DFT results

gas-phase ligand-exchange reaction RuCl₄ + AlH(CH₃)₂ → RuHCl₃ + Al(CH₃)₂Cl; ωB97X-D3(BJ); d(Al–H) of the reacting bond in the second reactant: 1.59 Å; Mayer bond index for the Al-H bond that reacts in the second reactant: 0.94; Hirshfeld (stockholder) charge of aluminum in the second reactant: 0.55 e